DFT results

orthorhombic Ba2BiInS5(010) (Cmc2_1) by DFT (r2SCAN) -> IP 5.8 eV
Ga2Al2GeO8 (C2/m), (20-1) surface by DFT (r2SCAN) -> IP 8.2 eV
orthorhombic BaO3(010) (Aea2) by r²SCAN+rVV10 -> IP 4.7 eV
chalcopyrite MgSiAs2(110) by DFT (r2SCAN) -> IP 5.5 eV
rhombohedral ordered Hg0.5Zn0.5O(01-12) (R-3m) by DFT (r2SCAN) -> IP 5.3 eV
monoclinic Ca2Mn3O8(31-1) (C2/m) by r²SCAN+U -> IP 5.9 eV
Hg2ZnTe3 (Imm2), (010) surface by r²SCAN+rVV10 -> IP 5.2 eV
orthorhombic Ta2Ni3Se8(110) (Pbam), spin polarisation off by DFT (r2SCAN) -> IP 5.3 eV
trigonal BaNi2F6(10-11) (P-31m) by r²SCAN+U -> IP 7.1 eV
monoclinic AgMg2InS4(010) (Cm) by DFT (r2SCAN) -> IP 5.8 eV
rhombohedral HgCdSeS(11-20) (R3m) by DFT (r2SCAN) -> IP 5.8 eV
orthorhombic ordered Mg0.5Cd0.5Se(120) (Pna2_1) by r²SCAN+rVV10 -> IP 6.2 eV
ZnGaPS (R3m), (11-20) surface by r²SCAN+rVV10 -> IP 5.9 eV
Lu2O2(CN2) (P-3m1), (01-11) surface by DFT (r2SCAN) -> IP 5.8 eV
rhombohedral Ca3MoO6(21-34) (R-3) by DFT (r2SCAN) -> IP 4.6 eV
tetragonal AgCu2SbS4(001) (I-42m) by DFT (r2SCAN) -> IP 5.2 eV